First-principles data

compound, space group, system, method, remark, result
TiMn, P4/nmm, -, BEEF-vdW, doubtful: it relaxed to a cell whose proportions differ from the given one's by over 8%, density of states within about 0.2 eV of the Fermi level 1.365 states/eV per atom; mean Fermi velocity 2.356 10⁵ m/s; shear modulus (Hill average) 51.22 GPa; Young's modulus (Hill average) 139.1 GPa; elastic constant C11 305.1 GPa; elastic constant C12 83.84 GPa
Co₂In₃, P3̄m1, -, PBEsol+DMFT, -, largest lasting moment of a d shell in the paramagnet 0.340 μB; largest instantaneous moment of a d shell 1.408 μB; mass enhancement of the quasiparticles 1.601
SrSnSe₂, Pmc2₁, -, GLLB-SC, -, computed smallest direct gap 0.668 eV
RuAuF6, P-31c, -, r2SCAN, -, largest spin moment on one atom 1.708 μB
Mg2Y3Tl, P-3m1, -, WC, -, density of states within about 0.2 eV of the Fermi level 0.945 states/eV per atom; shear modulus (Hill average) 27.66 GPa; Young's modulus (Hill average) 70.60 GPa; elastic constant C11 107.3 GPa; elastic constant C12 33.45 GPa; elastic constant C13 18.42 GPa
rhombohedral Lu₆MoO₁₂, R3̄, using the Y₆MoO₁₂ cell parameters, HSE06, -, computed band gap 3.72 eV
MgCdCo2Ni2In2, P-4m2, at 8 GPa, PBEsol, -, net moment 0.00 μB per atom
BaCaHf₂O₆, Fm3̄m, -, r2SCAN, -, computed smallest direct gap 4.241 eV